rev-vdW-DF2 predicts that an ordered monolayer of the aminosilane C10H17NSi (O-H* + R-SiMe2(NMe2) → O-SiMe2R* + HNMe2, R = phenyl) on hydroxylated wurtzite ZnO(0001), with 5.6 bridging OH per nm² (2.22 molecules per nm², 2 per cell) (remark: the polar slab has an unscreened field) has an average number of bonds to the surface of 1 per molecule and a mean d(Si_mol–O_surf) of 1.65 Å.

rev-vdW-DF2 gives an ordered monolayer of the phosphonic acid C6H2F5O3P (R-PO(OH)2 → RPO3H* + ½ H2, R = pentafluorophenyl) on clean Al(111) (2.9 molecules per nm², 1 per cell) an average number of bonds to the surface of 2 per molecule and a mean d(O_mol–Al_surf) of 1.94 Å.